First-principles data

V3PO7, (11-20)-oriented film, about 8 Å thick (on the ordered crystal's own axes) by r2SCAN => magnetic moment per atom 0.5 μB/atom
Fr2Ni3S4 [Fmmm], (110) surface, 10.1 Å film by HSE06 => magnetic moment per atom 0.1 μB/atom
ErPd2Sn [Fm-3m] by PBEsol+SOC => magnetic moment per atom 0.6 μB/atom
KCoCl3 [P63/mmc] by HSE06+SOC => magnetic moment per atom 0.6 μB/atom
(110)-oriented MnRh2Al3 surface [P4/mmm], 8.3 Å film by HSE06 => magnetic moment per atom 0.5 μB/atom
(11-20)-oriented RuRh3Co2 surface [P3m1], 5.3 Å film by PBEsol => magnetic moment per atom 0.7 μB/atom
Ag2CrO2 [P-3m1] by PBEsol+U => magnetic moment per atom 0.6 μB/atom
CoFe [Pm-3m], (110) surface, 7.9 Å film by HSE12s => magnetic moment per atom 2.5 μB/atom
NbAl2Co [Fmmm] by r2SCAN => magnetic moment per atom 0.9 μB/atom
(100)-oriented Co8Al surface [I4/mmm], 11.1 Å film by HSE06 => magnetic moment per atom 1.6 μB/atom
FeCuO [P4/nmm] by optPBE-vdW (remark: not the ground state) => magnetic moment per atom 1.0 μB/atom
(100)-oriented Co2Zn2Ga surface [P4/mbm], 5.9 Å film by AM05 => magnetic moment per atom 0.3 μB/atom
(11-20)-oriented Ti4Co3Pd surface [R-3m], 10.6 Å film by PBEsol => magnetic moment per atom 0.0 μB/atom
HfTiFeIr [F-43m] by r2SCAN => magnetic moment per atom 0.2 μB/atom
Ba2TbNbO6 [I4/m] by TASK => magnetic moment per atom 0.6 μB/atom
(001)-oriented CoNi2 surface [Immm], 3.7 Å film by HSE06 (remark: doubtful: the cells may be in different spin or electronic states, so their differences needn't come from the stated change) => magnetic moment per atom 1.3 μB/atom